Simulation summary

Within r2SCAN, the scandium hafnium nitride Sc2HfN3 (I4/mmm) is found to have a formation energy from the elements of -2.2 eV/atom. the Zn-Al compound ZnAl2 (P-3m1) was studied in r2SCAN, where its formation energy from the elements equals 0.0 eV/atom. Within r2SCAN, Li6Sr2Mg (P-3m1) is found to have a formation energy from the elements of 0.0 eV/atom. Within r2SCAN+rVV10, H4Na2O7Te2 (P-1) is found to have a formation energy from the elements of -1.3 eV/atom. H2HfTe (R-3m) was studied in r2SCAN+rVV10, where its formation energy from the elements equals -0.6 eV/atom. Within r2SCAN, the Mo-Tc compound Mo7Tc (P4/mmm) is found to have a formation energy from the elements of 0.0 eV/atom. LaSeS (P21/c) was studied in r2SCAN+rVV10, where its formation energy from the elements equals -2.1 eV/atom. the In-Al-Bi compound In3AlBi4 (P-43m) was studied in r2SCAN+rVV10, where its formation energy from the elements equals 0.0 eV/atom.